Q: What does r²SCAN give for the recoil ejection of F from the surface of F-modified Ge(100) (3.1 F atoms/nm² added to the clean p(2×2) buckled-dimer surface) (topmost F, bonded to 1 surface Ge atom, initial velocity along the outward normal, 1.28 nm² supercell, T = 0 K) (remark: this method missed its lab check on differences between elements' cohesive energies)?
A: The unrelaxed removal energy of neutral F (all atoms fixed) is 4.74 eV.

Q: What does r²SCAN on HSE06 geometries give for the Ca_Hf–V_O pair in m-HfO₂ (charge -1, spin 1/2, on the O site with 3 Hf at a mean 2.08 Å, about C1 symmetry, nucleus: Hf with 6 O at 2.03 to 2.22 Å, with the most spin)?
A: The integrated spin magnetization in the atom's Voronoi volume is 0.321 electrons.

Task: estimate the transition-state theory on r²SCAN+rVV10 result for the reaction Si-CH3 + H2S → Si-SH + CH4 of one molecule with one Si-CH3 bond in porous carbon-doped oxide (SiCOH) with a methyl-to-silicon ratio of 2:3 (Si₂₇C₁₈O₄₅H₅₄ supercell) (one site picked for a low-lying TS, d(Si–C) = 1.84 Å, attacked Si bound to 3 O + 1 C, leaving C to 3 H + 1 Si, ∠Si–C–X = 111°, 111°, 112°) (remark: not checked against measurements; the glass is a bond-switching model; no tunnelling or back reaction).
Answer: log10 of the frequency factor in s⁻¹ at 900 °C, zero-point term included 11.1

Q: What does optB88-vdW//rev-vdW-DF2 give for the reaction Zr(CH3CH(CH2)CH3)F3* → Zr(CH3C(CH2)CH3)F3* + H* on Al-terminated D023-ZrAl3(110) (remark: the same calculation in rev-vdW-DF2 missed its lab check; the barrier may be too low, as DFT didn't follow the whole path)?
A: The forward activation barrier from the adsorbed reactant is 0.38 eV.

Task: estimate the r²SCAN+rVV10 result for MeOH adsorbed on TiN(111), with a full layer of F in the places of the next N (adsorbed as the whole molecule, 1.08 per square nanometre) (remark: an idealized termination).
Answer: total Bader charge summed over the adsorbate atoms, net of nuclear charge 0.02 e and adsorption-induced work function change -0.38 eV

Q: What does r²SCAN give for ZrO₂ (space group Pca2₁) (polar o-phase (b < c < a setting), uniaxial tensile stress along [100], lateral stresses relaxed)?
A: The elastic strain energy per atom under a tensile strain of 5.6% is 25.4 meV atom⁻¹, the elastic strain energy per atom under a tensile strain of 6.2% is 25.2 meV atom⁻¹ and the elastic strain energy per atom under a tensile strain of 7.5% is 24.1 meV atom⁻¹.

Task: estimate the HSE06 result for the C_Si–Ge_Si pair in beta-Si₃N₄ (charge +1, spin 1/2, about C1 symmetry, nucleus: N with 2 Si at 1.73 to 1.74 Å and 1 Ge at 1.82 Å, 2.74 Å from the atom with the most spin).
Answer: a_iso(¹⁴N) 8.48 MHz, axial part b of the ¹⁴N hyperfine interaction (A∥ = a_iso + 2b) 4.66 MHz, e²Qq/h (¹⁴N) -2.28 MHz, asymmetry parameter η 0.72, integrated spin magnetization in the atom's Voronoi volume 0.080 electrons and net s-electron spin within the atom's projector augmented-wave sphere 0.004 electrons

Task: estimate the HSE06 on r²SCAN geometries result for a Zn atom (bonded to 4 O; 2.79 Å from the defect) at interstitial H (charge +1; as a hydroxyl; nearest metals Ga at 2.4 Å, Ga at 2.5 Å, Zn at 2.8 Å, Zn at 2.8 Å and Ga at 3.0 Å) in amorphous gallium-zinc oxide (1:1 Ga:Zn) (remark: such values missed their lab check; a learned potential made the glass).
Answer: electric quadrupole interaction constant C_Q(⁶⁷Zn) 24.0 MHz